DFT results

Crystal & Theory & Ideal work of separation (W_sep) [J m-2] & Shortest nearest-neighbour distance across the interface [angstrom] & Dipole potential step across the interface [eV] \\
\hline
rhombohedral boron(11-20)/cubic indium oxide (110) & r²SCAN+rVV10 & 3.04 & 1.40 & -0.10 \\